DFT results

r2SCAN meta-GGA run on KBiS2 (P-3m1) finished: static εr = 48
r2SCAN meta-GGA run on tetragonal CaAgCuSi2 (I-4m2), at 4.5 GPa finished: lowest zone-centre optic mode frequency (negative when imaginary) = 116.2 1/cm
r2SCAN meta-GGA run on CuO (P42/mmc) finished: electronic density of states near the Fermi level (within about 0.2 eV) = 0.554 states/eV per atom, ⟨vF⟩ = 2.952 10⁵ m/s, free-carrier plasma energy averaged over all directions = 3.669 eV, Drude ħω_p (ab-plane component) = 3.057 eV, Drude plasma frequency for light polarized along c = 4.657 eV, mean ρ0 × λ over crystal directions = 12.10 10⁻¹⁶ Ω m²
r2SCAN+rVV10 run on tetragonal SrCuIn2Sn (I4mm) finished: electronic density of states near the Fermi level (within about 0.2 eV) = 0.241 states/eV per atom
HSE06 hybrid DFT run on monoclinic Ag2CdSiSSe3 (Cm), +1% biaxial strain in the (001) plane finished: mean atomic volume = 25 A^3/atom
vdW-DF-cx run on rhombohedral InSbTe3 (R3m), +1.5% shear strain between [1-100] and [0001] finished: electronic density of states near the Fermi level (within about 0.2 eV) = 0.095 states/eV per atom
WC run on Lu4O (Pm-3m) finished: electronic density of states near the Fermi level (within about 0.2 eV) = 1.214 states/eV per atom
HSE12s run on monoclinic ordered Sn0.5Ge0.25Si0.25O2 (C2/m) finished: theoretical direct band gap = 3.868 eV
GGA-PBEsol run on monoclinic CuInSn (P21/m) finished: enthalpy of formation = 0.0 eV per atom
SCAN run on Ti3Ru (Immm) finished: enthalpy of formation = -0.5 eV per atom
GGA-PBEsol run on trigonal BaSn2Te3 (P-3m1) finished: elastic stiffness coefficient c13 = 33.54 GPa, elastic stiffness coefficient c33 = 63.40 GPa, elastic stiffness coefficient c44 = 38.96 GPa, νH = 0.262, longitudinal wave speed cL in a polycrystal = 3.441 km s⁻¹, vt (polycrystal) = 1.953 km s⁻¹
HISS run on L12 VRh3, -2.4% uniaxial strain along [001] finished: lowest zone-centre optic mode frequency (negative when imaginary) = 137.7 1/cm
optB88-vdW run on cubic Ca2RuH6 (Fm-3m) finished: me* = 0.71 m₀
rev-vdW-DF2 run on orthorhombic Sc9Hf2Zr (Immm), -2.25% uniaxial strain along [010], other dimensions held finished: theoretical energy gap = 0.0 eV
GGA-PBEsol run on LuSbTe (I4/mmm) (remark: without LO-TO splitting) finished: highest optical phonon frequency at Γ = 132 1/cm
DD-r2SCANH run on V2MoO8 (Cmm2), +2% uniaxial strain along [100] finished: theoretical direct band gap = 2.969 eV